Computed values

crystal & case & method & remark & energy of the parent bulk crystal relative to the bulk monoclinic (P21/c) phase [meV per cation] \\
\hline
free-standing (001) slab of polar orthorhombic (Pca21) ZrO2 with 6 cation layers & polar axis c, with 1 NH3 taken up on each face per 27 Å² cell, faces named by its polarization as cut & HSE06 on r2SCAN+rVV10 geometries & not checked against measurements & 62.7 \\
a free-standing (111) film of 4 cation layers cut from non-polar orthorhombic (Pbcn) Hf0.5Zr0.5O2 & indexed on a 4.9 × 5.7 × 5.2 Å cell, Hf and Zr in alternate planes, bare & r2SCAN on r2SCAN+rVV10 geometries & not checked against measurements & 107.4 \\
a free-standing (001) film of 6 cation layers cut from polar orthorhombic (Pca21) HfO2 & polar axis c, with 1 × (O replaced by 2 F) on each face per 26 Å² cell, faces named by its polarization as cut & r2SCAN+rVV10 & not checked against measurements & 44.8 \\